Simulation summary

formula  symmetry  system  method  remark  result
zinc-blende gallium arsenide  F-43m  Ga_As defect, net spin 3 μB at charge +1 and 2 μB at charge 0  DFT-r2SCAN  the spin is unsure; one charge would lose its carrier to a band; from an extrapolated curve; such barriers missed their lab check, and real ones can be far lower  classical electron trapping barrier from configuration-coordinate potential energy curves, defect charge +1 before capture 0.55 eV; Marcus barrier for electron capture in charge state +1 0.86 eV; Marcus barrier height for hole trapping at the defect with charge 0 0.10 eV
the aqueous oxidation of the Si-Si bond of SiH2-Si on an edge of a ten-atom cage cut from silicon and capped with H, as on a (100) face (a cluster model of silicon) by H2SO5  -  3 further explicit waters, etchant at 1 mol/L, its parts already together, one-step oxidation  r2SCAN-D4/SMD//B3LYP-D4  this method missed its lab check; another saddle is lower in this method  ΔG‡(25 °C, largest rise from reactants or any earlier minimum) 97.9 kJ mol⁻¹; base-10 logarithm of the per-bond Eyring rate in s⁻¹ at 25 °C and a pre-associated etchant concentration of 1 mol L⁻¹ -4.4
glassy ZnSnO3  -  reaction Sn-O + H2O → Sn-OH + H-O of one molecule with one Sn-O bond, at one 2.03 Å bond picked as typical, with the attacked Sn bonded to 6 O, and the leaving O to 1 Zn and 2 Sn at angles of 106° and 128° to the bond, in the product  r2SCAN+rVV10  a learned potential made the glass; other bonds change too; the molecule falls apart with no barrier; the attacked bond doesn't fully break  distance of the departing oxygen atom from the attacked tin atom 2.20 Å; Sn(attacked)–O(molecule) distance 2.29 Å; separation of the migrating hydrogen from the molecule-derived oxygen 2.28 Å; distance between the leaving O and the transferred H 1.02 Å
amorphous InGaZnO_x (In/Ga/Zn molar ratio 2/3/1)  -  Ga atom (bonded to 4 O; 3.81 Å from the defect) at interstitial H (charge +1; as a hydroxyl; nearest metals Ga at 2.4 Å, In at 2.5 Å, Ga at 2.5 Å, Ga at 2.8 Å and Ga at 3.0 Å)  DFT-r2SCAN  such values missed their lab check; a learned potential made the glass; includes a lasting rearrangement of the glass  C_Q (e²qQ/h) of ⁷¹Ga -12.3 MHz; asymmetry parameter of the nuclear quadrupole interaction 0.18
bare bixbyite Y2O3(111)  -  ligand transfer O* + MoF6 → O-MoF5* + F*, which hands F to a top Y atom (originally bonded to 5 O), 1.94 nm² cell  r2SCAN+rVV10  not checked against measurements; a higher saddle may lie on the way; the barrier may be largely the molecule's release from another site  energy barrier from the adsorbed state 0.62 eV; apparent activation barrier relative to the separated reactants -2.70 eV
clean (10-10) facet of wurtzite-phase ZnO  -  reaction Sn(NMe2)4 → Sn(NMe2)3* + NMe2* (dissociative adsorption), 1.34 nm² cell  rev-vdW-DF2//r2SCAN+rVV10  not checked against measurements; charge probably enters the slab's conduction band, so it's sensitive to the k-mesh and method  energy of the product relative to the separated reactants -2.59 eV
amorphous InGaZnO_x (In/Ga/Zn molar ratio 2/1/1)  -  H atom (neighbours In at 1.78 Å (which has 3 O), In at 2.12 Å (5 O); nearest O at 2.61 and 2.70 Å) at an O vacancy with one H 2.3 Å away (charge 0; as H on metal; the missing O was bonded to 4 In; the metals nearest to the vacant site are In at 1.9 Å, In at 2.3 Å, In at 2.6 Å, In at 2.8 Å and In at 3.5 Å)  HSE06 on r2SCAN geometries  a learned potential made the glass; this form is never the stable one in HSE06  Ns↑ − Ns↓ in the atom's PAW sphere 0.009 electrons
Si_C near the 4H-SiC(1-100)/SiO2 interface  -  0.7 Å into the 4H-SiC from interface 1, at a site bonded to 4 Si  DFT-r2SCAN  one site in one model; includes a wider rearrangement of the stack; a charge may be bound only by the small cell; the same calculation in HSE06 missed its lab check  trap energy ET − EV for the +1/0 transition, with EV of 4H-SiC 0.35 eV
amorphous In-Ga-Zn oxide (In:Ga:Zn = 1:3:2)  -  O atom (bonded to 3 Ga and 1 Zn; to 1 Ga and 3 Zn without the defect; 2.30 Å from the defect) at an O vacancy with one H 3.6 Å away (charge -1; as H on metal; the missing O was bonded to 1 Ga and 3 Zn; the metals nearest to the vacant site are Zn at 1.2 Å, Ga at 1.6 Å, Zn at 2.4 Å, Ga at 3.0 Å and Ga at 3.5 Å)  DFT-r2SCAN  not checked against measurements; a learned potential made the glass; metals trap two of the electrons, and in HSE06 such forms are almost never as stable as charge +1; without the cell's charged background, about 0.2 eV higher per unit of positive charge; with the core hole its sign may differ  O 1s binding energy shift without final-state effects, relative to the O average in the defect-free film -0.13 eV; initial-state oxygen 1s core-electron binding energy minus that of the same atom without the defect 0.04 eV
bare θ-TaN(0001), ending in Ta  -  C atom (in C2H3O; bonded to O and C, and to 3 Ta of the surface) of reacted acetic acid (split into C2H3O (on Ta), O (on Ta) and H (on Ta)), coverage 1.12 per nm²  RPBE ΔSCF on r2SCAN+rVV10 geometries  its lab check passed, but had no case like this; the surface is metastable, as it has a lower form; other products may be lower  EB(C 1s) (EF = 0, calibrated to one experimental line) 284.95 eV
CH3CH2OH* → CH3CH2O* + H* on Mo(110) precovered with 1.7 C6H6/nm²  -  1.75 nm² cell  r2SCAN+rVV10//rev-vdW-DF2  the same calculation in rev-vdW-DF2 missed its lab check on clean surfaces' barriers; any barrier to entering the layer is left out  transition-state energy referenced to the vapor-phase reactant -0.75 eV
a-SiO2 functionalized with OH at 4.1 groups/nm²  -  C atom (in C7H9O2Si; bonded to 3 H and O) of the adsorbed product of the step O-SiPh(OMe)2* + H2O → O-SiPh(OH)(OMe)* + MeOH (earlier: SiPh(OMe)3 binds at O-H and loses OMe as MeOH), coverage 0.69 per nm²  r2SCAN ΔSCF on r2SCAN+rVV10 geometries  not checked against measurements; one small patch, and a learned potential made the glass; the surface is metastable, as it has a lower form; the product may have lower forms  ΔEb C 1s relative to C bonded to 3 H and O in phenyltrimethoxysilane vapor 0.32 eV
reaction SiH3Cl* → SiH3* + Cl* on Si-terminated NbSi2(10-12) precovered with 3.9 N(CH3)2 per nm²  -  1.53 nm² cell  RPBE//rev-vdW-DF2  the surface itself rearranges; the layer rearranges into a higher form than its reference, and a lower one may exist; only an estimate, as no saddle converged  reverse reaction barrier with respect to separately adsorbed products 0.70 eV
monoclinic HfO2(001) after fluorination, with 7.6 F atoms/nm² in bridge sites  -  O atom (bonded to H and C; donating an H bond to O) of intact adsorbed hexafluoroacetylacetone (enol), coverage 0.95 per nm²  r2SCAN on r2SCAN+rVV10 geometries  one of several forms of this termination; the surface is metastable, as it has a lower form; at best metastable, as a reacted form is lower  O Bader charge (ground state) -1.20 e; final-state partial charge on O from Bader analysis, including the charge of the core hole -0.89 e; number of electrons gained by the adsorbate on core-hole formation from Bader analysis, which overestimates the charge transfer 0.22
amorphous InGaZnO_x (In/Ga/Zn molar ratio 3/1/2)  -  metal atom (of those within 4 Å) whose 1s level changes most at interstitial H (charge +1)  LAK on r2SCAN geometries  such values missed their lab check; a learned potential made the glass; some sites aren't minima in HSE06; some sites include a lasting rearrangement of the glass  magnitude of the ⁷¹Ga quadrupole coupling constant C_Q, averaged over 7 sites where the metal is Ga 17.0 MHz; min abs(C_Q) of ⁷¹Ga for 7 sites with Ga as that atom 8.3 MHz; max abs(C_Q) of ⁷¹Ga for 7 sites with Ga as that atom 26.9 MHz; standard deviation (1σ) of the magnitude of the ⁷¹Ga quadrupolar coupling constant C_Q over 7 sites where that atom is Ga 6.8 MHz; mean abs. C_Q(⁷¹Ga), 4 GaO_4 sites 16.2 MHz; mean abs. C_Q(⁷¹Ga), 3 GaO_5 sites 18.0 MHz
fluorine substituting for oxygen in amorphous gallium zinc oxide with Ga:Zn = 2:1  -  at an O site originally bonded to Ga at 1.89 Å, Ga at 1.93 Å, Ga at 1.96 Å  HISS  a learned potential made the glass; not checked against measurements; one site in one model; includes a lasting rearrangement of the glass  Fermi level, counted upwards from the conduction band minimum, at which the ion takes two electrons and parts into a neutral O vacancy and a distant ion (charge +1) 0.23 eV